Relaxed structures from a DFT study of As on Ga's site near the interface of pseudomorphic In0.5Ga0.5As on InP(001)

They can include metastable forms and reference structures, such as a clean host or a free molecule. Learned potentials proposed many of the starting structures, and made any amorphous part.

A periodic cell (As57Ga23In72P40, charge -2), relaxed in HSE06:
192
Lattice="11.8138 0 0 0 11.8138 0 0 0 35.5036" pbc="T T T"
As 10.267 1.547 0.715
As 4.367 1.565 0.739
As 1.524 4.345 0.725
As 7.424 4.339 0.734
As 4.365 7.465 0.726
As 10.277 7.473 0.735
As 1.524 10.245 0.736
As 7.426 10.265 0.72
Ga 8.844 2.928 2.2
Ga 2.939 2.959 2.218
In 5.888 5.902 2.188
In 11.81 5.904 2.187
Ga 2.95 8.853 2.215
Ga 8.85 8.881 2.2
In 5.896 11.812 2.196
In 11.797 11.81 2.182
As 1.572 1.468 3.644
As 10.211 4.409 3.619
As 7.481 7.402 3.621
As 7.486 1.461 3.672
As 4.298 4.44 3.668
As 1.594 7.366 3.66
As 4.294 10.348 3.659
As 10.21 10.35 3.664
Ga 8.846 5.903 5.039
Ga 2.926 0.007 5.132
In 11.8 2.948 5.135
In 5.898 8.872 5.138
In 11.809 8.853 5.134
In 5.87 2.932 5.159
Ga 2.945 5.906 5.161
Ga 8.851 11.812 5.156
As 7.464 4.507 6.512
As 10.233 7.29 6.513
As 4.286 1.435 6.607
As 10.204 1.494 6.612
As 1.576 4.425 6.607
As 4.308 7.395 6.611
As 7.498 10.33 6.608
As 1.564 10.353 6.599
Ga 8.838 3.087 7.991
Ga 8.881 8.757 7.976
In 5.954 0.015 8.124
In 11.791 0.01 8.111
Ga 2.934 2.928 8.078
In 0.001 5.907 8.097
In 5.892 5.903 8.095
Ga 2.944 8.889 8.083
As 7.441 1.697 9.388
As 10.265 10.141 9.419
As 4.284 4.427 9.546
As 7.501 7.382 9.532
As 1.546 1.5 9.587
As 10.241 4.423 9.556
As 1.586 7.402 9.55
As 4.323 10.345 9.552
As 8.369 11.312 10.502
Ga 2.942 0.001 11.007
In 5.922 3.007 11.024
Ga 2.924 5.896 11.009
Ga 8.856 5.901 11.001
In 5.947 8.883 11.028
In 11.693 2.866 11.143
In 0.016 8.854 11.07
As 10.014 1.34 12.428
As 4.356 1.458 12.475
As 1.565 4.405 12.475
As 7.519 4.458 12.523
As 4.301 7.371 12.462
As 10.234 7.35 12.513
As 1.563 10.395 12.522
As 7.481 10.187 12.662
In 11.739 0.118 13.938
Ga 2.965 2.943 13.919
Ga 8.988 2.962 13.924
Ga 2.957 8.873 13.915
In 5.953 0.01 13.996
In 0.019 5.884 13.993
In 5.907 5.933 13.966
Ga 8.892 8.786 14.045
As 1.61 1.496 15.431
As 7.541 1.539 15.433
As 4.324 4.402 15.421
As 1.609 7.419 15.43
As 4.317 10.323 15.426
As 10.258 10.318 15.448
As 10.226 4.436 15.489
As 7.506 7.359 15.503
Ga 2.967 5.907 16.85
Ga 2.963 0.001 16.861
Ga 8.867 0 16.85
In 0.023 2.956 16.918
In 5.924 2.953 16.918
Ga 8.871 5.897 16.933
In 0.024 8.871 16.936
In 5.911 8.872 16.919
As 4.377 1.39 18.364
As 10.29 1.383 18.358
As 1.554 4.531 18.365
As 7.448 4.503 18.4
As 4.378 7.292 18.36
As 10.292 7.31 18.391
As 1.56 10.434 18.38
As 7.453 10.438 18.363
In 8.876 2.936 19.922
In 2.966 2.96 19.909
In 2.969 8.858 19.916
In 8.869 8.878 19.919
In 0.008 0.004 19.955
In 5.915 0.007 19.953
In 0.014 5.911 19.961
In 5.912 5.911 19.961
P 1.48 1.503 21.418
P 7.386 1.491 21.43
P 4.442 4.414 21.426
P 10.354 4.409 21.42
P 1.483 7.407 21.427
P 7.385 7.411 21.42
P 4.448 10.319 21.42
P 10.352 10.328 21.429
In 2.96 0.002 22.862
In 8.868 0.002 22.877
In 0.009 2.955 22.904
In 5.914 2.955 22.903
In 2.961 5.909 22.872
In 8.868 5.908 22.86
In 0.007 8.863 22.903
In 5.915 8.864 22.905
P 4.43 1.472 24.362
P 10.339 1.475 24.368
P 1.488 4.439 24.366
P 7.395 4.441 24.362
P 4.432 7.38 24.365
P 10.337 7.378 24.361
P 1.488 10.348 24.362
P 7.395 10.345 24.369
In 0.004 0.001 25.83
In 5.91 0.002 25.83
In 2.958 2.953 25.829
In 8.864 2.956 25.829
In 0.003 5.908 25.829
In 5.911 5.908 25.829
In 2.957 8.862 25.829
In 8.865 8.859 25.831
P 1.477 1.478 27.303
P 7.384 1.479 27.303
P 4.434 4.432 27.303
P 10.34 4.432 27.303
P 1.478 7.385 27.302
P 7.384 7.384 27.303
P 4.433 10.339 27.303
P 10.341 10.338 27.303
In 2.953 0 28.773
In 8.86 0 28.775
In 0 2.953 28.773
In 5.907 2.953 28.774
In 2.953 5.907 28.775
In 8.86 5.906 28.772
In 0 8.86 28.774
In 5.907 8.86 28.773
P 4.421 1.484 30.24
P 10.33 1.485 30.243
P 1.479 4.423 30.242
P 7.387 4.425 30.24
P 4.424 7.392 30.243
P 10.33 7.389 30.239
P 1.481 10.331 30.241
P 7.386 10.33 30.242
In 2.948 2.95 31.736
In 8.856 2.956 31.735
In 5.904 5.906 31.7
In 11.808 5.905 31.7
In 2.95 8.861 31.736
In 8.857 8.855 31.733
In 5.9 11.812 31.697
In 11.812 11.813 31.699
P 1.466 1.454 33.186
P 7.367 1.461 33.175
P 4.43 4.449 33.18
P 10.336 4.452 33.186
P 1.465 7.363 33.179
P 7.374 7.361 33.186
P 4.43 10.359 33.186
P 10.34 10.352 33.177
In 5.896 2.951 34.644
In 11.805 2.95 34.645
In 5.9 8.858 34.644
In 11.809 8.857 34.643
In 2.946 5.905 34.682
In 8.853 5.905 34.697
In 2.947 11.813 34.697
In 8.849 11.811 34.667

A periodic cell (As112Ga48In144P80), relaxed in HSE06:
384
Lattice="11.8138 11.8138 0 -11.8138 11.8138 0 0 0 35.5036" pbc="T T T"
As -1.536 1.569 0.746
As 1.534 4.339 0.746
As -7.443 7.476 0.746
As -1.536 7.476 0.746
As 4.371 7.476 0.746
As -4.372 10.246 0.746
As 1.535 10.246 0.746
As 7.441 10.246 0.746
As -7.443 13.383 0.746
As -1.536 13.383 0.746
As 4.371 13.383 0.746
As -4.373 16.153 0.746
As 1.534 16.153 0.746
As 7.441 16.153 0.746
As -1.536 19.29 0.746
As 1.535 22.06 0.746
In -0.001 0 2.18
Ga -2.954 2.954 2.229
Ga 2.953 2.954 2.23
In -5.908 5.908 2.18
In -0.001 5.907 2.18
In 5.906 5.907 2.18
Ga -8.861 8.861 2.23
Ga -2.954 8.861 2.229
Ga 2.953 8.861 2.23
Ga 8.859 8.861 2.229
In -5.908 11.814 2.18
In -0.001 11.814 2.18
In 5.906 11.814 2.18
Ga -2.954 14.768 2.229
Ga 2.953 14.768 2.23
In -0.001 17.721 2.18
As -1.598 4.454 3.673
As 4.309 4.454 3.673
As -4.311 7.361 3.673
As 1.596 7.361 3.673
As -7.505 10.361 3.673
As -1.598 10.361 3.673
As 4.309 10.361 3.673
As 10.216 10.361 3.673
As -10.217 13.268 3.673
As -4.311 13.268 3.673
As 1.596 13.268 3.673
As 7.503 13.268 3.673
As -1.598 16.268 3.673
As 4.309 16.268 3.673
As -4.311 19.175 3.673
As 1.596 19.174 3.673
In -0.001 2.954 5.12
In -5.908 8.861 5.12
In -0.001 8.861 5.119
In 5.906 8.861 5.12
In -5.908 14.768 5.119
In -0.001 14.767 5.12
In 5.906 14.768 5.119
In -0.001 20.674 5.119
Ga -2.954 5.907 5.161
Ga 2.952 5.907 5.162
Ga -8.861 11.814 5.161
Ga -2.954 11.814 5.161
Ga 2.953 11.814 5.161
Ga 8.859 11.814 5.161
Ga -2.954 17.721 5.161
Ga 2.952 17.721 5.162
As -4.324 4.423 6.61
As 1.583 4.423 6.61
As -1.585 7.392 6.61
As 4.322 7.392 6.61
As -10.231 10.33 6.61
As -4.324 10.33 6.61
As 1.583 10.33 6.61
As 7.49 10.33 6.61
As -7.492 13.299 6.61
As -1.585 13.299 6.61
As 4.322 13.299 6.61
As 10.229 13.299 6.61
As -4.324 16.237 6.61
As 1.583 16.237 6.61
As -1.585 19.206 6.61
As 4.322 19.206 6.61
In -0.001 0 8.079
Ga -2.955 2.954 8.079
Ga 2.952 2.954 8.079
In -5.908 5.907 8.079
In -0.001 5.907 8.079
In 5.906 5.907 8.079
Ga -8.861 8.861 8.079
Ga -2.954 8.861 8.079
Ga 2.952 8.861 8.079
Ga 8.859 8.861 8.079
In -5.908 11.814 8.079
In -0.001 11.814 8.079
In 5.906 11.814 8.079
Ga -2.955 14.768 8.079
Ga 2.952 14.768 8.079
In -0.001 17.721 8.079
As -1.592 4.43 9.548
As 4.314 4.43 9.548
As -4.316 7.384 9.548
As 1.591 7.384 9.548
As -7.499 10.337 9.548
As -1.592 10.337 9.548
As 4.315 10.337 9.548
As 10.221 10.337 9.548
As -10.223 13.291 9.548
As -4.316 13.29 9.548
As 1.591 13.291 9.548
As 7.498 13.29 9.548
As -1.592 16.244 9.548
As 4.315 16.244 9.548
As -4.316 19.198 9.548
As 1.591 19.198 9.548
In -0.001 2.954 11.017
Ga -2.954 5.907 11.016
Ga 2.953 5.907 11.016
In -5.908 8.86 11.017
In -0.001 8.86 11.017
In 5.906 8.86 11.017
Ga -8.861 11.814 11.016
Ga -2.954 11.814 11.016
Ga 2.953 11.814 11.016
Ga 8.86 11.814 11.016
In -5.907 14.767 11.017
In -0.001 14.767 11.017
In 5.906 14.767 11.017
Ga -2.954 17.721 11.016
Ga 2.953 17.721 11.016
In -0.001 20.674 11.017
As -4.323 4.438 12.486
As 1.583 4.438 12.486
As -1.585 7.376 12.486
As 4.322 7.376 12.486
As -10.23 10.345 12.486
As -4.323 10.345 12.486
As 1.583 10.345 12.486
As 7.49 10.345 12.486
As -7.492 13.283 12.486
As -1.585 13.283 12.486
As 4.322 13.283 12.486
As 10.229 13.283 12.486
As -4.323 16.252 12.486
As 1.583 16.252 12.486
As -1.585 19.19 12.486
As 4.322 19.19 12.486
Ga -2.954 2.953 13.934
Ga 2.953 2.953 13.934
Ga -8.861 8.861 13.934
Ga -2.954 8.861 13.934
Ga 2.953 8.861 13.934
Ga 8.859 8.861 13.934
Ga -2.954 14.767 13.934
Ga 2.953 14.767 13.934
In -0.001 0 13.977
In -5.908 5.907 13.976
In -0.001 5.907 13.976
In 5.906 5.907 13.976
In -5.908 11.814 13.976
In -0.001 11.814 13.977
In 5.906 11.814 13.976
In -0.001 17.721 13.976
As -1.598 4.407 15.423
As 4.309 4.407 15.422
As -4.31 7.407 15.423
As 1.597 7.407 15.423
As -7.504 10.314 15.423
As -1.598 10.314 15.423
As 4.309 10.314 15.423
As 10.216 10.314 15.423
As -10.217 13.314 15.423
As -4.31 13.314 15.423
As 1.597 13.314 15.423
As 7.503 13.314 15.423
As -1.598 16.22 15.423
As 4.309 16.22 15.422
As -4.31 19.221 15.423
As 1.597 19.221 15.423
In 0 2.954 16.916
Ga -2.954 5.907 16.866
Ga 2.953 5.907 16.866
In -5.907 8.861 16.916
In 0 8.86 16.916
In 5.906 8.861 16.916
Ga -8.861 11.814 16.866
Ga -2.954 11.814 16.866
Ga 2.953 11.814 16.866
Ga 8.86 11.814 16.866
In -5.907 14.768 16.916
In 0 14.767 16.916
In 5.907 14.768 16.916
Ga -2.954 17.721 16.866
Ga 2.953 17.721 16.866
In 0 20.674 16.916
As 1.535 4.522 18.35
As -1.535 7.292 18.35
As 4.372 7.292 18.349
As -10.279 10.428 18.35
As 1.535 10.428 18.35
As -7.442 13.199 18.349
As 4.372 13.199 18.349
As 1.535 16.335 18.35
As -1.535 19.106 18.35
As 4.372 19.105 18.349
As -4.372 4.522 18.35
As -4.372 10.429 18.35
As 7.442 10.429 18.35
As -1.535 13.199 18.35
As 10.279 13.199 18.35
As -4.372 16.336 18.35
In -2.953 2.954 19.907
In 2.954 2.953 19.907
In -8.86 8.86 19.907
In -2.953 8.86 19.907
In 2.954 8.86 19.907
In 8.861 8.86 19.907
In -2.953 14.768 19.907
In 2.954 14.767 19.907
In 0 0 19.953
In -5.907 5.907 19.954
In 0 5.907 19.953
In 5.907 5.907 19.954
In -5.907 11.814 19.954
In 0 11.814 19.953
In 5.907 11.814 19.954
In 0 17.721 19.953
P 1.471 1.498 21.405
P -1.471 4.409 21.405
P -4.436 7.405 21.405
P 1.471 7.405 21.405
P 7.378 7.405 21.405
P -7.378 10.316 21.405
P -1.471 10.316 21.405
P 4.436 10.316 21.405
P -4.436 13.312 21.405
P 1.471 13.312 21.405
P 7.378 13.312 21.405
P -7.378 16.223 21.406
P -1.471 16.223 21.405
P 4.436 16.223 21.406
P 1.471 19.219 21.405
P -1.471 22.13 21.405
In 0 2.954 22.899
In -2.953 5.907 22.862
In 2.953 5.907 22.862
In -5.907 8.861 22.899
In 0 8.861 22.899
In 5.907 8.861 22.899
In -8.86 11.814 22.862
In -2.953 11.814 22.862
In 2.954 11.814 22.862
In 8.861 11.814 22.862
In -5.907 14.768 22.899
In 0 14.768 22.899
In 5.907 14.768 22.899
In -2.953 17.721 22.862
In 2.953 17.721 22.862
In 0 20.674 22.899
P -4.425 4.438 24.354
P 1.482 4.438 24.354
P -1.482 7.377 24.353
P 4.425 7.377 24.354
P -10.332 10.345 24.353
P -4.425 10.345 24.354
P 1.482 10.345 24.353
P 7.389 10.345 24.354
P -7.389 13.284 24.354
P -1.482 13.284 24.353
P 4.425 13.284 24.354
P 10.332 13.284 24.353
P -4.425 16.251 24.354
P 1.482 16.251 24.354
P -1.482 19.191 24.353
P 4.425 19.191 24.354
In 0 0.001 25.827
In -2.953 2.954 25.826
In 2.954 2.954 25.826
In -5.907 5.907 25.827
In 0 5.907 25.827
In 5.907 5.907 25.827
In -8.86 8.861 25.826
In -2.953 8.861 25.826
In 2.953 8.861 25.826
In 8.86 8.861 25.826
In -5.907 11.814 25.827
In 0 11.814 25.827
In 5.907 11.814 25.827
In -2.953 14.768 25.826
In 2.954 14.768 25.826
In 0 17.721 25.827
P 1.475 1.477 27.299
P -1.476 4.431 27.3
P 4.431 4.431 27.3
P -4.431 7.384 27.3
P 1.475 7.384 27.299
P 7.382 7.384 27.3
P -7.382 10.338 27.3
P -1.475 10.338 27.3
P 4.431 10.338 27.3
P 10.338 10.338 27.3
P -4.431 13.291 27.299
P 1.475 13.291 27.299
P 7.382 13.291 27.299
P -1.476 16.245 27.3
P 4.431 16.245 27.3
P 1.475 19.198 27.299
In 0 2.954 28.772
In -2.954 5.908 28.773
In 2.953 5.907 28.773
In -5.907 8.861 28.772
In 0 8.861 28.772
In 5.907 8.861 28.772
In -8.86 11.814 28.773
In -2.953 11.814 28.773
In 2.953 11.814 28.773
In 8.86 11.814 28.773
In -5.907 14.768 28.772
In 0 14.768 28.772
In 5.907 14.768 28.772
In -2.954 17.721 28.773
In 2.953 17.721 28.773
In 0 20.675 28.772
P -1.482 1.485 30.246
P -4.425 4.424 30.245
P 1.482 4.424 30.245
P -7.389 7.391 30.246
P -1.482 7.391 30.246
P 4.425 7.391 30.246
P -10.332 10.331 30.246
P -4.425 10.331 30.246
P 1.482 10.331 30.246
P 7.389 10.331 30.246
P -7.389 13.298 30.246
P -1.482 13.298 30.246
P 4.425 13.298 30.246
P -4.425 16.238 30.245
P 1.482 16.238 30.245
P -1.482 19.205 30.246
In 0 0.001 31.7
In -2.954 2.954 31.737
In 2.953 2.954 31.737
In -5.907 5.908 31.7
In 0 5.907 31.7
In 5.907 5.908 31.7
In -8.861 8.861 31.737
In -2.954 8.861 31.737
In 2.953 8.861 31.737
In 8.86 8.861 31.737
In -5.907 11.814 31.7
In 0 11.814 31.7
In 5.907 11.814 31.7
In -2.954 14.768 31.737
In 2.953 14.768 31.737
In 0 17.721 31.7
P -1.471 4.452 33.194
P 4.436 4.452 33.194
P -4.437 7.363 33.194
P 1.47 7.363 33.194
P -7.378 10.359 33.194
P -1.471 10.359 33.194
P 4.436 10.359 33.194
P 10.342 10.359 33.194
P -10.343 13.27 33.194
P -4.437 13.27 33.194
P 1.47 13.27 33.194
P 7.377 13.27 33.194
P -1.471 16.266 33.194
P 4.436 16.266 33.194
P -4.437 19.177 33.194
P 1.47 19.177 33.194
In -0.001 2.954 34.645
In -5.908 8.861 34.646
In -0.001 8.861 34.645
In 5.906 8.861 34.646
In -5.908 14.768 34.645
In 0 14.768 34.645
In 5.906 14.768 34.645
In 0 20.675 34.645
In -2.954 5.907 34.692
In 2.953 5.908 34.692
In -8.861 11.815 34.692
In -2.954 11.815 34.692
In 2.953 11.815 34.692
In 8.86 11.815 34.692
In -2.954 17.721 34.692
In 2.953 17.721 34.692

A periodic cell (As113Ga47In144P80, charge +2), relaxed in HSE06:
384
Lattice="11.8138 11.8138 0 -11.8138 11.8138 0 0 0 35.5036" pbc="T T T"
As 1.536 4.338 0.748
As -7.442 7.477 0.744
As -1.534 7.476 0.743
As 4.37 7.476 0.748
As -4.372 10.245 0.74
As 1.536 10.243 0.743
As -7.444 13.385 0.743
As -1.536 13.383 0.74
As 4.372 13.381 0.744
As -4.373 16.153 0.743
As 1.534 16.151 0.744
As 7.445 16.151 0.744
As -1.539 19.291 0.744
As 1.535 22.061 0.744
As -1.532 1.572 0.751
As 7.439 10.242 0.751
Ga -2.953 2.957 2.228
Ga 2.955 2.953 2.226
In -5.907 5.905 2.167
In -0.001 5.907 2.172
In 5.907 5.907 2.172
Ga -2.955 8.859 2.215
Ga 2.952 8.861 2.226
Ga 8.859 8.858 2.228
In -11.81 11.815 2.176
In -5.909 11.812 2.162
In 0.002 11.816 2.162
In 5.903 11.814 2.176
Ga -2.952 14.769 2.215
Ga 2.956 14.768 2.219
In -0.001 17.723 2.166
Ga 2.951 20.674 2.219
As -1.595 4.462 3.679
As 4.31 4.456 3.674
As -4.307 7.358 3.667
As 1.597 7.358 3.674
As -7.506 10.365 3.666
As -1.595 10.361 3.662
As 4.304 10.361 3.679
As 10.215 10.363 3.67
As -10.211 13.268 3.679
As -4.312 13.268 3.662
As 1.599 13.263 3.666
As 7.506 13.265 3.67
As -1.6 16.27 3.667
As 4.311 16.268 3.667
As -4.312 19.166 3.679
As 1.595 19.174 3.667
In -0.001 2.953 5.113
In -5.921 8.848 5.091
In -0.003 8.863 5.104
In 5.908 8.861 5.113
Ga -2.954 11.814 5.13
In -5.905 14.766 5.104
In 0.014 14.781 5.091
In 5.91 14.768 5.103
Ga 2.953 17.721 5.143
In -0.003 20.675 5.103
Ga -2.959 5.912 5.16
Ga 2.953 5.907 5.159
Ga -8.858 11.809 5.16
Ga 2.951 11.819 5.16
Ga 8.86 11.814 5.154
Ga -2.948 17.717 5.16
As -4.321 4.419 6.606
As 1.585 4.421 6.61
As -1.578 7.407 6.623
As 4.321 7.394 6.611
As -10.237 10.329 6.605
As -4.329 10.329 6.586
As 1.575 10.319 6.618
As 7.492 10.328 6.605
As -7.482 13.309 6.618
As -1.579 13.3 6.586
As 4.329 13.299 6.605
As 10.228 13.301 6.605
As -4.329 16.221 6.623
As 1.588 16.237 6.603
As -1.586 19.209 6.606
As 4.318 19.205 6.603
Ga 2.945 2.951 8.082
In -0.003 5.898 8.077
In 5.909 5.917 8.077
Ga -3.022 8.836 8.052
Ga 2.961 8.863 8.082
Ga 8.862 8.867 8.073
In -5.941 11.754 8.052
In 5.915 11.816 8.07
In 11.805 11.813 8.07
In 0.034 11.875 8.052
Ga -2.885 14.792 8.052
Ga 2.974 14.781 8.058
Ga 8.858 14.761 8.073
In 0.011 17.734 8.057
In 5.896 17.708 8.057
Ga 2.933 20.661 8.058
As -1.592 4.425 9.545
As 4.319 4.43 9.54
As -4.321 7.363 9.548
As 1.588 7.385 9.54
As -7.535 10.334 9.545
As 4.326 10.337 9.544
As 10.219 10.34 9.546
As -10.234 13.292 9.544
As 1.628 13.294 9.545
As 7.501 13.288 9.546
As 4.32 16.244 9.549
As -1.586 16.265 9.548
As -4.315 19.204 9.545
As 1.586 19.199 9.549
As -1.578 10.343 9.551
As -4.329 13.285 9.551
In -0.008 2.949 11.022
Ga -2.954 5.883 11.016
Ga 2.953 5.907 11.029
In -5.943 8.835 10.959
In 5.914 8.865 11.022
Ga -8.894 11.814 11.016
As -2.954 11.814 11.017
Ga 2.987 11.815 11.016
Ga 8.86 11.814 11.016
In 0.036 14.793 10.959
In 5.914 14.763 11.012
Ga -2.954 17.746 11.016
Ga 2.953 17.721 11.003
In -0.008 20.679 11.012
In 0.036 8.836 11.075
In -5.944 14.793 11.075
As -4.322 4.433 12.489
As 1.579 4.438 12.484
As -1.578 7.355 12.485
As 4.327 7.377 12.484
As -10.241 10.345 12.489
As -4.335 10.35 12.483
As 1.62 10.343 12.489
As 7.493 10.348 12.488
As -7.527 13.285 12.489
As -1.572 13.279 12.483
As 4.334 13.284 12.489
As 10.226 13.28 12.488
As -4.329 16.274 12.485
As 1.581 16.251 12.493
As -1.585 19.196 12.489
As 4.325 19.191 12.493
Ga 8.858 8.867 13.94
Ga 2.961 14.765 13.932
Ga 8.862 14.762 13.94
Ga 2.945 20.678 13.931
Ga 2.933 2.966 13.956
In 0.011 5.894 13.998
In 5.895 5.921 13.998
Ga -2.886 8.836 13.961
Ga 2.974 8.848 13.956
In 0.034 11.754 14.004
In 5.915 11.813 13.986
In 11.805 11.816 13.986
In -5.942 11.875 14.004
Ga -3.022 14.793 13.961
In -0.002 17.731 13.978
In 5.909 17.711 13.978
As -1.599 4.404 15.426
As 4.305 4.408 15.43
As -4.318 7.423 15.409
As 1.601 7.407 15.43
As -7.496 10.305 15.414
As -1.592 10.313 15.447
As 4.317 10.314 15.428
As 10.215 10.312 15.427
As -10.225 13.315 15.428
As -4.316 13.316 15.447
As 1.588 13.324 15.414
As 7.505 13.316 15.427
As -1.59 16.206 15.409
As 4.308 16.219 15.422
As -4.309 19.225 15.426
As 1.598 19.223 15.422
In -0.004 2.954 16.933
Ga -2.948 5.912 16.866
Ga 2.953 5.907 16.884
In 0.014 8.848 16.945
In -5.906 8.863 16.931
In 5.91 8.861 16.933
Ga -8.859 11.819 16.868
Ga -2.954 11.814 16.897
Ga 2.951 11.809 16.868
Ga 8.86 11.814 16.873
In -5.922 14.781 16.944
In -0.002 14.766 16.931
In 5.908 14.767 16.922
Ga -2.96 17.717 16.866
Ga 2.953 17.721 16.868
In -0.002 20.675 16.922
As -4.373 4.531 18.343
As -10.273 10.428 18.344
As 4.366 13.2 18.344
As 1.535 16.338 18.348
As -1.534 19.098 18.343
As 4.371 19.105 18.348
As 1.533 4.522 18.356
As -1.539 7.291 18.355
As 4.372 7.292 18.356
As -4.374 10.428 18.36
As 1.537 10.433 18.357
As 7.444 10.431 18.354
As -7.445 13.195 18.357
As -1.534 13.2 18.36
As 10.276 13.198 18.354
As -4.369 16.337 18.355
In -2.956 2.958 19.91
In 2.95 2.954 19.919
In -8.861 8.861 19.913
In -2.952 8.859 19.923
In 2.956 8.861 19.919
In -2.956 14.769 19.923
In 2.953 14.767 19.913
In -2.952 20.671 19.91
In -5.907 5.908 19.96
In -0.001 5.906 19.966
In 5.907 5.909 19.966
In -11.811 11.814 19.957
In -5.91 11.816 19.97
In 0.002 11.812 19.97
In 5.903 11.815 19.957
In -0.001 17.721 19.96
P 1.47 1.496 21.407
P -1.474 4.409 21.407
P -4.439 7.405 21.408
P 1.469 7.407 21.407
P 7.38 7.406 21.407
P -7.379 10.314 21.408
P -1.471 10.316 21.411
P 4.436 10.319 21.407
P -4.437 13.312 21.411
P 1.471 13.314 21.408
P 7.374 13.315 21.4
P -7.377 16.222 21.407
P -1.47 16.224 21.408
P 4.435 16.224 21.403
P 1.471 19.219 21.403
P -1.468 22.127 21.4
In -0.002 2.953 22.904
In -2.955 5.907 22.869
In 2.953 5.907 22.868
In -5.908 8.86 22.908
In 0 8.86 22.909
In 5.908 8.862 22.904
In -8.862 11.813 22.869
In -2.954 11.814 22.873
In 2.954 11.815 22.87
In 8.86 11.814 22.86
In -5.909 14.769 22.909
In 0 14.768 22.908
In 5.906 14.768 22.903
In -2.953 17.722 22.87
In 2.953 17.721 22.867
In 0 20.674 22.903
P -4.427 4.437 24.354
P 1.48 4.437 24.353
P -1.483 7.376 24.355
P 4.425 7.378 24.352
P -10.333 10.343 24.354
P -4.426 10.344 24.356
P 1.482 10.345 24.355
P 7.39 10.347 24.351
P -7.39 13.283 24.355
P -1.482 13.284 24.356
P 4.425 13.285 24.354
P 10.329 13.282 24.351
P -4.425 16.252 24.355
P 1.482 16.253 24.355
P -1.481 19.191 24.354
P 4.423 19.19 24.355
In -0.002 0 25.828
In -2.955 2.952 25.828
In 2.952 2.954 25.829
In -5.908 5.907 25.831
In -0.001 5.906 25.83
In 5.906 5.908 25.83
In -8.862 8.86 25.83
In -2.954 8.86 25.831
In 2.954 8.861 25.829
In 8.86 8.862 25.828
In -5.908 11.814 25.832
In 0 11.814 25.832
In 5.908 11.815 25.828
In -2.954 14.768 25.831
In 2.954 14.768 25.83
In 0 17.722 25.831
P 1.474 1.476 27.299
P -1.477 4.429 27.299
P 4.431 4.431 27.299
P -4.433 7.383 27.301
P 1.475 7.384 27.299
P 7.382 7.385 27.299
P -7.384 10.337 27.301
P -1.476 10.337 27.3
P 4.432 10.338 27.299
P 10.338 10.338 27.3
P -4.432 13.291 27.3
P 1.476 13.291 27.301
P 7.382 13.291 27.3
P -1.476 16.245 27.301
P 4.431 16.244 27.302
P 1.475 19.198 27.302
In -0.001 2.953 28.772
In -2.954 5.906 28.773
In 2.953 5.907 28.772
In -5.908 8.86 28.773
In 0 8.86 28.772
In 5.907 8.861 28.772
In -8.862 11.814 28.773
In -2.954 11.814 28.773
In 2.955 11.814 28.773
In 8.86 11.814 28.773
In -5.908 14.768 28.772
In 0 14.768 28.773
In 5.907 14.767 28.773
In -2.954 17.723 28.773
In 2.953 17.721 28.774
In -0.001 20.675 28.773
P -1.483 1.484 30.246
P 1.481 4.423 30.244
P -7.39 7.391 30.247
P -1.482 7.39 30.245
P 4.425 7.391 30.244
P -4.426 10.33 30.245
P 1.482 10.33 30.245
P 7.388 10.33 30.246
P -7.39 13.299 30.245
P -1.482 13.298 30.245
P 4.426 13.297 30.247
P -4.426 16.238 30.245
P 1.482 16.237 30.247
P 7.389 16.236 30.247
P -1.483 19.206 30.247
P 1.48 22.145 30.247
In -0.002 0.001 31.699
In -2.953 2.952 31.736
In 2.952 2.954 31.734
In -5.907 5.906 31.697
In 0 5.906 31.697
In 5.906 5.908 31.697
In -8.862 8.861 31.735
In -2.954 8.86 31.732
In 2.954 8.86 31.734
In 8.859 8.862 31.736
In -5.908 11.814 31.695
In 0 11.814 31.695
In 5.908 11.814 31.699
In -2.954 14.768 31.732
In 2.954 14.767 31.735
In 0 17.722 31.697
P -1.469 4.451 33.194
P 4.435 4.453 33.193
P -4.436 7.362 33.192
P 1.471 7.361 33.193
P -7.378 10.36 33.192
P -1.47 10.358 33.191
P 4.436 10.357 33.194
P 10.341 10.361 33.197
P -10.344 13.271 33.194
P -4.437 13.27 33.191
P 1.471 13.268 33.192
P 7.379 13.267 33.197
P -1.472 16.266 33.192
P 4.436 16.265 33.195
P -4.438 19.177 33.194
P 1.47 19.177 33.195
In 0 2.954 34.642
In -5.908 8.859 34.636
In 0 8.86 34.637
In 5.906 8.861 34.642
In -5.908 14.768 34.637
In 0.001 14.769 34.636
In 5.908 14.766 34.641
In -0.001 20.675 34.641
In -2.953 5.907 34.685
In 2.953 5.907 34.688
In -8.861 11.815 34.685
In -2.954 11.814 34.681
In 2.954 11.813 34.685
In 8.86 11.814 34.696
In -2.954 17.721 34.685
In 2.953 17.721 34.687
